Computed values

According to rev-vdW-DF2, an ordered monolayer of the phosphonic acid C6H6F9O3P (R-PO(OH)2 → RPO3H* + H*, R = 1H,1H,2H,2H-perfluorohexyl, H* on a surface anion) on clean Cu₂O(111) surface (remark: not checked against measurements; a non-stoichiometric surface may be more stable; a small difference, which magnifies errors; at one density or more, includes a rearrangement of the surface; at one density or more, a proton has passed between the heads, so the equation gives their average form) has an incremental reaction energy per added molecule (2.15 → 3.23 nm⁻², negative if exothermic) of -2.5 eV.

According to PBEsol on r²SCAN+rVV10 geometries, a N vacancy at the 180° domain wall on (213̄0) in wurtzite GaN (kinked IDB*, kink spacing 2½ cells, migrating by kink motion, charge state +1, one defect per 87 Å² of wall) (remark: not checked against measurements; uncorrected for its images' field, which can attract the wall) has an E_bind (defect–wall, positive when attractive) of 0.286 eV and an absolute energy difference between the two domains of 0.001 eV.

At the HSE06 level, H at an interstitial site near the interface between HfO₂/SiO₂ and strained Si₀.₇₅Ge₀.₂₅(001) (in-plane lattice parameter of Si) (0.7 Å into the amorphous SiO2 from interface 4, the lower (001) face of Si0.75Ge0.25 against SiO2, bonded to 1 O at charge +1, bonded to 1 Si at charge -1) (remark: one site in one model; not converged with the cell's size; its depth differs with its charge; this method missed its lab check; includes rebonding) shows a mass-weighted structural difference between the equilibrium geometries in charge states +1 and -1 of 23.0 amu^½ Å.

At the r²SCAN+rVV10//rev-vdW-DF2 level, the surface reaction COOH(a) → CO(a) + OH(a) over Ni-terminated Ni₂Si(100) (δ phase, axes b < a < c) (remark: the same calculation in rev-vdW-DF2 missed its lab check) shows a transition-state energy relative to the adsorbed reactant of 0.29 eV.

According to r²SCAN+rVV10, an isolated Ru adatom on 2 ML of pseudomorphic Ag on Mo(110) (remark: the added element's arrangement is assumed) has a ΔE for adatom–surface atom exchange of -0.943 eV.

At the RPBE//r²SCAN+rVV10 level, the reaction GaCH3(g) → GaCH3* (adsorption of a growth species) on clean AlN (101̄0) facet (periodic surface cell, 1.23 nm²) (remark: not checked against measurements) shows an adsorption energy E_ads (negative if bound) of -1.68 eV.

At the r2SCAN level, ZnO (space group P63mc) with 1.39% Ga occupancy of the Zn sites (5.9×10²⁰ Ga atoms per cm³) (periodic neutral impurities, r2SCAN lattice of the undoped host, spin-orbit coupling neglected) (remark: not checked against measurements) shows a penetration of the Fermi level into the conduction band of the impurity-free host with as many electrons in a uniform positive background of 0.872 eV.

According to CCSD(T)//ωB97X-D3(BJ), the gas-phase dissociation BH2(vinyl) → BH2 + C2H3 (remark: not checked against measurements) has a bond cleavage energy at 0 K of 4.98 eV.